Task: estimate the DFT-PBEsol result for α-quartz silicon(IV) oxide.
Answer: energy relative to the Fddd structure -11.03 meV/atom

Task: estimate the DFT-PBEsol result for Mn3AuZn2 (Cmmm).
Answer: longest distance from Au to its first shell of neighbours 2.734 Å

Task: estimate the PBE+D3(BJ) result for VSSe (P3m1) (on the lattice of SnSSe).
Answer: magnetic moment 0.38 μB per atom

Task: estimate the DFT (LDA) result for RhRu (C2, No. 5) (+1% equibiaxial strain in (010)).
Answer: calculated band gap 0.00 eV

Task: estimate the DFT-PBEsol result for TaTi (Pm-3m, No. 221).
Answer: volume 16.9 Å³ per atom

Q: What does DFT (r2SCAN) give for Li₆O₂ClBr (P4/mmm, No. 123) (remark: doubtful)?
A: The hole mass (harmonic mean over directions) is 1.184 m_e.

Q: What does vdW-DF-cx give for SnZnO₂ (P4mm, No. 99) (3 GPa) (remark: doubtful)?
A: The hole mass (harmonic mean over directions) is 0.560 m_e.

Q: What does DFT-PBEsol give for ScAlO₃ (scandium orthoaluminate) (C2/m, No. 12)?
A: The electron effective mass is 1.31 electron masses.

Task: estimate the LDA (VWN) result for 3R-MoS2 (R3m).
Answer: electron effective mass 0.60 electron masses
In the lab, MoS2 (P63/mmc) shows an electron mass of 0.85 m_e (approximate, electron-doped surface layer, density of order 1e13 cm-2, ARPES).

Task: estimate the PET-OMat-S (machine-learned potential) result for GeSi₃ (R3m, No. 160) (-1.5% equibiaxial strain in (0001)).
Answer: lowest optical phonon at the zone centre (negative if imaginary) 93.91 cm⁻¹

Q: What does DFT-PBE give for ZrHfS₄ (Pc, No. 7) (in the unit cell of HfTiS₄)?
A: The hole mass (harmonic mean over directions) is 0.453 m_e.

Q: What does RPBE give for Hf2Ta3C5 (R-3m) (+1% uniaxial strain along [1-100])?
A: The calculated band gap is 0.00 eV.